Calculated properties

| crystal | symmetry | functional | energy of formation [eV per atom] |
|---|---|---|---|
| Ba3Ti2O3S4 | P63 | DFT-PBEsol | -2.40 |